Simulation summary

AlGa₂Sb₃ in Imm2, at p = 6 GPa; PET-MAD-S 1.6+D3(BJ) (machine-learned potential); minimum optical phonon frequency ω_min at the Γ point (imaginary modes negative): 48.47 cm^-1
Nb₃HfO₈ in Pmm2; CHGNet 0.3.0 (machine-learned potential); average volume per atom: 11 Å^3/atom
ordered Si₀.₅Ge₀.₅ in Pmma, biaxially strained by -1% in the (001) plane; PBE; average volume per atom: 22 Å^3/atom
Ta₇ZrC₈ in I4/mmm, biaxially strained by +2.4% in the (001) plane; PBEsol; ε_zz (z normal to the (001) plane): -0.762 %
VCuS₂ in P3̄m1; PBE (remark: not the ground state); theoretical band gap E_g: 0.0 eV
ScLa2InO6 in R3; MACE-MPA-0 (machine-learned potential); c44: 54.84 GPa; Poisson's ratio from the Hill-averaged bulk and shear moduli: 0.267; polycrystalline longitudinal elastic wave velocity v_l: 5.245 km/s; transverse sound velocity v_t of the polycrystalline aggregate: 2.957 km/s; θ_D from elastic constants: 403.8 K
TlY₂As₃ in P6̄m2; PBE; electronic density of states near the Fermi level (within about 0.2 eV): 0.323 states/eV per atom
CuPt-ordered InP₀.₅As₀.₅ in R3m, biaxially strained by -1.5% in the (101̄0) plane; r2SCAN; E_strained − E_unstrained: 4.658 meV/atom; ⟨σ_∥⟩ (tension positive): -1.854 GPa
Hf₂ScKO₆ in Amm2, at p = 15 GPa; PBE; orientationally averaged effective hole mass (harmonic average): 1.651 m_e
Ru2Nb2CN3 in I4/mmm, at 10 GPa; LDA; electronic density of states near the Fermi level (within about 0.2 eV): 0.654 states/eV per atom
RuCo5 in P2/m, +0.5% uniaxial strain along [010]; SevenNet-0 (machine-learned potential); E_strained − E_unstrained: 0.125 meV/atom; tension-positive uniaxial stress: 0.693 GPa
LuRbSe₂ in R3̄m, uniaxially strained by -3% along [0001]; SevenNet-0+D3(BJ) (machine-learned potential) (remark: without LO-TO splitting); maximum zone-center phonon frequency (no LO-TO splitting): 167 cm^-1
Ti₂Zr₃HfN₆ in Cm, biaxially strained by +0.5% in the (001) plane; PBEsol; cell parameter a: 10.45 Å; b-axis lattice constant: 3.159 Å; lattice constant c: 8.879 Å; mass per unit volume: 7.931 g/cc; average nearest-neighbor distance ⟨d_NN⟩: 2.183 Å; shortest Ti–X distance (X in the first shell): 2.108 Å
CoPt2Ni in Cmmm, +1% biaxial strain in the (010) plane; PBEsol; cell parameter a: 5.399 Å; b-axis lattice constant: 7.135 Å; lattice constant c: 2.698 Å; mass per unit volume: 16.23 g/cc; average nearest-neighbor distance ⟨d_NN⟩: 2.612 Å; shortest Pt–X distance (X in the first shell): 2.612 Å
SrPbSn2O6 in Pmm2; MACE-MPA-0 (machine-learned potential); minimum optical phonon frequency ω_min at the Γ point (imaginary modes negative): 51.21 cm^-1
AlB3N4 in Pmm2; PBE0@PBE; theoretical lowest direct bandgap: 4.991 eV